First-principles data

According to LAK on r2SCAN geometries, an O atom (bonded to 3 In at 2.06 to 2.13 Å) in amorphous In-Ga-Zn oxide (In:Ga:Zn = 10:1:1) (defect-free, quenched sample 1) (remark: such values missed their lab check; a learned potential made the glass) has a quadrupole coupling C_Q of ¹⁷O of 4.09 MHz.

At the r2SCAN meta-GGA level, W impurity in the Σ5 (001) twist GB of fcc Rh (solute concentration at the boundary of 1 atom/0.72 nm²) (remark: this method missed its lab check) shows a segregation energy from a substitutional site in bulk Rh (negative if bound) (most stable site) of -0.17 eV.

At the HSE06 hybrid DFT level, Si/C co-substituted wurtzite AlN (4.17% of cation sites Si, 4.17% of anion sites C) (zero external stress, random alloy modelled by one Al46Si2C2N46 SQS, no domain walls) (remark: not checked against measurements) shows an elastic constant C11 of 408 GPa, an elastic constant C12 of 140 GPa, an elastic constant C13 of 109 GPa, an elastic constant C33 of 381 GPa and an elastic constant C44 of 123 GPa.

According to r2SCAN+rVV10, SiMe4 adsorbed on TiN(111), with a full layer of NH in the places of the next N (molecular adsorption, coverage 1.08 nm⁻²) (remark: not checked against measurements; an idealized termination) has an adsorption energy (negative if bound) of -0.46 eV.

At the r2SCAN+rVV10 level, wurtzite-type AlN with magnesium substituted on 8.33% and zirconium on 8.33% of the cation sites ((0001)-oriented film at +2% biaxial strain, single Al40Mg4Zr4N48 special quasirandom structure) shows an effective coordination number of Al of 4.0, a mean bond length of Al of 1.913 Å, an effective coordination number of Mg of 4.0, a mean bond length of Mg of 2.079 Å, an effective coordination number of Zr of 4.1 and a mean bond length of Zr of 2.075 Å.

At the transition-state theory on rev-vdW-DF2//r2SCAN+rVV10 level, the reaction Ru(C6H6)(chd) → Ru(C6H6)* + chd (Ru(C6H6)(chd) = (benzene)(1,3-cyclohexadiene)ruthenium) at a full inhibitor layer of bis(dimethylamino)dimethylsilane (bound by SiMe2(NMe2)2 + H* → SiC4H12N* + C2H7N; 2.1 per nm²) on amorphous SiO2 with 4.1 OH per nm² (1.45 nm² cell, gas at 10 Pa) (remark: not checked against measurements; from a constrained structure, not a true saddle; includes a rearrangement of the surface; one patch of a glass that a learned potential made; the constraint may raise the top; the products lie above the transition state; the slab has a lower form; with estimated vibrations) shows a log10 of the net rate per site in s⁻¹, ignoring competing reactions (150 °C) of -37.9, a log10 of the net rate per site in s⁻¹, ignoring competing reactions (250 °C) of -30.2 and a log10 of the net rate per site in s⁻¹, ignoring competing reactions (350 °C) of -25.3.

At the ωB97M-V//ωB97X-D3(BJ) level, the splitting of a free, rearranged HfCl3(OCH2CF3)⁺ ion into neutral HfCl2(OCH2CF3) and a singly charged chlorine cation (remark: not checked against measurements) shows a dissociation energy at 0 K of 7.59 eV.

At the r2SCAN-D4//PBE0-D3(BJ) level, the gas-phase reaction Zr(OMe)3(OtBu) → Zr(OH)(OMe)3 + Me2C=CH2 (remark: not checked against measurements) shows a reaction enthalpy at 298 K of 73.9 kJ/mol.

At the r2SCAN+rVV10 level, O-deficient, N-doped monoclinic ZrO2 (P21/c), 3.12% of anion sites holding N and 1.56% of O sites empty for charge neutrality (constrained to polar-phase (001) (ε_biaxial = -2%), own most stable orientation, Zr32O61N2 per cell) shows a mean Born effective charge of Zr of 5.28 e, a mean Born effective charge of N of -3.24 e and a mean Born effective charge of O of -2.66 e.

According to DD-RSH-CAM, an oxygen atom occupying a sulfur lattice site in 2H-MoS2 has an only stable charge of 0.00 e.

According to HSE06 + transition-state theory with a kT/h prefactor, O-vacancy defect near the interface of an amorphous HfO2 film on amorphous In2O3 (0.0 Å into the amorphous HfO2 from interface 1, total charge +2, reaction: H in the O vacancy + H on a nearby anion → the vacancy + H2) (remark: one path at one site in one model; the start differs between HSE06 and r2SCAN; not checked against measurements) has a log10 of the zero-point-corrected forward rate per second (at 125 °C) of -0.7 and a log10 of the zero-point-corrected forward rate per second (at 400 °C) of 5.1.

According to PBEsol on r2SCAN+rVV10 geometries, rutile TiO2 with 2 Mg for Ti and 2 O vacancies in 8 formula units (lowest arrangement found, stress-free, space group P1, the ideal rutile cell's axes a ≤ b) (remark: this method missed its lab check; the rutile cell is probably only metastable) has an optical permittivity along a of 5.04, an optical permittivity along b of 5.17 and an optical permittivity along c of 5.27.

At the GGA-PBEsol level, ZrO2 in the polar orthorhombic Pca2_1 phase ((101) film with εxx = εyy = -3% in the film plane, monodomain, index 1 for the long axis, index 3 for the polarization direction relative to fluorite) (remark: not checked against measurements) shows a piezoelectric constant e33 of -2.18 C/m², a piezoelectric constant e31 of -1.43 C/m², a piezoelectric constant e32 of -2.60 C/m², a piezoelectric constant e15 of -0.24 C/m² and a piezoelectric constant e24 of 0.74 C/m².

At the LAK ΔSCF on r2SCAN geometries level, a Ga atom (with a share of the trapped electrons; neighbours O at 1.82, 1.86 and 1.91 Å; nearest metal In at 2.71 Å; 1.48 Å from the defect) at an O vacancy (charge 0; the missing O was bonded to 1 In, 1 Ga and 2 Zn; nearest metals Ga at 1.5 Å, In at 2.0 Å, Zn at 2.1 Å, Zn at 2.8 Å and Zn at 2.9 Å) in amorphous In-Ga-Zn oxide (In:Ga:Zn = 5:1:6) (remark: not checked against measurements; a learned potential made the glass) shows a core-level Ga 2p binding-energy shift (relative to its element's mean in the defect-free film) of -0.61 eV.

According to ωB97M-V//ωB97X-D3(BJ), electron-impact cracking of ZrF3(NH2) gas to ZrF3⁺ + NH2 + 2e⁻ (remark: not checked against measurements) has a thermochemical threshold energy at 0 K of 12.24 eV.

At the r2SCAN+rVV10 level, wurtzite ZnO with Li on 4.17% of the cation sites and B on 4.17% of the cation sites (stress-free, one quasi-random Zn44Li2B2O48 cell) (remark: not checked against measurements) shows a lattice constant a of 3.188 Å and a lattice constant c of 5.141 Å.